transition-state theory on r2SCAN+rVV10 run on bare (0001) face of ruthenium, reaction HfCl4 → HfCl3* + Cl* at a full inhibitor layer of butylphosphonic acid (bound by BuPO3H2 → PC4H10O3* + ½ H2; 5.7 per nm²), less one molecule per cell,, surface cell area 1.57 nm², p = 10 Pa (remark: not checked against measurements; from a constrained structure, not a true saddle; the inhibitors move aside, over an unknown barrier; the reference layer relaxed to a lower form; the top may be a constrained point on the way into the layer; with estimated vibrations) finished: log10 A (s⁻¹), reaction from the adsorbed state, 250 °C = 12.4, log10 of the surface reaction rate constant relative to the adsorbed state, k in s⁻¹, T = 250 °C = 0.2
transition-state theory on r2SCAN+rVV10 run on a-HfO2 with an OH site density of 6.7 sites/nm², reaction O-H* + Hf(OiPr)4 → O-Hf(OiPr)3* + iPrOH (Hf(OiPr)4 = tetraisopropoxohafnium) at a full inhibitor layer of aniline (bound by aniline + OH* → C6H6N* + H2O; 4.2 per nm²), surface cell area 1.19 nm², p = 10 Pa (remark: not checked against measurements; a surface atom is drawn up, over an unknown barrier; an unconfirmed saddle; crowded by its periodic images; one patch of a glass that a learned potential made; with estimated vibrations) finished: log10 A (s⁻¹), reaction from the adsorbed state, 250 °C = 10.9, log10 of the surface reaction rate constant relative to the adsorbed state, k in s⁻¹, T = 250 °C = -5.0
transition-state theory on r2SCAN+rVV10 run on bare (100) face of TiN, reaction [C2H6N]* + Ru(cymene)(chd) → [C2H6N]Ru(cymene)* + chd (Ru(cymene)(chd) = (1,3-cyclohexadiene)(p-cymene)ruthenium) at a full inhibitor layer of bis(dimethylamino)dimethylsilane (bound by SiMe2(NMe2)2 → SiC4H12N* + C2H6N*; 1.1 per nm²), less one molecule per cell,, surface cell area 1.78 nm², p = 10 Pa (remark: not checked against measurements; from a constrained structure, not a true saddle; its electronic state is in doubt; with estimated vibrations) finished: log10 A (s⁻¹), reaction from the adsorbed state, 250 °C = 12.6, log10 of the surface reaction rate constant relative to the adsorbed state, k in s⁻¹, T = 250 °C = -25.5
transition-state theory on r2SCAN+rVV10 run on bare (111) face of copper, reaction CoCp(CO)2 → Co(CO)2* + C5H5* (CoCp(CO)2 = dicarbonyl(cyclopentadienyl)cobalt) at a full inhibitor layer of aniline (bound by aniline → C6H6N* + ½ H2; 5.4 per nm²), less one molecule per cell,, surface cell area 1.48 nm², p = 10 Pa (remark: not checked against measurements; from a constrained structure, not a true saddle; the inhibitors move aside, over an unknown barrier; with estimated vibrations) finished: log10 A (s⁻¹), reaction from the adsorbed state, 250 °C = 12.6, log10 of the surface reaction rate constant relative to the adsorbed state, k in s⁻¹, T = 250 °C = -17.0
transition-state theory on r2SCAN+rVV10 run on bare (110) face of tungsten, reaction [C2H5O]* + Mo(cht)(CO)3 → [C2H5O]Mo(cht)(CO)2* + CO (Mo(cht)(CO)3 = tricarbonyl(cycloheptatriene)molybdenum) at a full inhibitor layer of ethanol (bound by EtOH → C2H5O* + ½ H2; 6.7 per nm²), surface cell area 1.48 nm², p = 10 Pa (remark: not checked against measurements; from a constrained structure, not a true saddle; with estimated vibrations) finished: log10 A (s⁻¹), reaction from the adsorbed state, 250 °C = 9.4, log10 of the surface reaction rate constant relative to the adsorbed state, k in s⁻¹, T = 250 °C = -33.0
transition-state theory on r2SCAN+rVV10 run on amorphous SiO2 with 4.1 OH per nm², reaction Mo(CO)6 → Mo(CO)5* + CO at a full inhibitor layer of octylphosphonic acid (bound by OctPO3H2 + OH* → PC8H18O3* + H2O; 4.1 per nm²), less one molecule per cell,, 1.45 nm² cell, gas at 10 Pa (remark: not checked against measurements; an unconfirmed saddle; one patch of a glass that a learned potential made; the reference layer relaxed to a lower form; the slab has a lower form; with estimated vibrations) finished: log10 A (s⁻¹), reaction from the adsorbed state, 250 °C = 12.1, log10 of the surface reaction rate constant relative to the adsorbed state, k in s⁻¹, T = 250 °C = -6.4